Computed values

r²SCAN+rVV10 gives a surface Zn atom (bonded to 3 O, and to Cl of the adsorbate; 1.3 Å below the adsorbate-free surface's top heavy atom) beside reacted Si2Cl6 (split into Cl5Si2 (on O) and Cl (on Zn)) on hydroxylated wurtzite ZnO(0001) (5.6 bridging OH/nm²) (adsorbate coverage of 0.92 per nm²) (remark: the slab has an unscreened polarization field; other products may be lower) a length of the Zn–O bond of 1.95 Å and a Zn(surface)-Cl(adsorbate) bond distance of 2.40 Å.